{"formula": "5-coordinate surface site on α-AlF₃(011̄2)", "case": "reaction Al* + 3 F* + 2 Zn(C2H5)2(g) → Al vacancy + AlF(C2H5)2(g) + 2 ZnF(C2H5)(g) at a top Al atom (originally bonded to 5 F), in-plane supercell area: 1.92 nm2", "xc": "RPBE//r2SCAN+rVV10", "remark": "r2SCAN+rVV10 missed its lab check on which materials etch", "overall reaction energy per removed atom [eV]": 4.47}
{"formula": "(1̄11) surface of β-ZrF₄", "case": "reaction Zr* + 4 F* + 3 HBr(g) → Zr vacancy + ZrFBr3(g) + 3 HF(g) at a top Zr atom (originally bonded to 6 F), in-plane supercell area: 1.80 nm2", "xc": "RPBE//r2SCAN+rVV10", "remark": "r2SCAN+rVV10 missed its lab check on which materials etch", "overall reaction energy per removed atom [eV]": 1.23}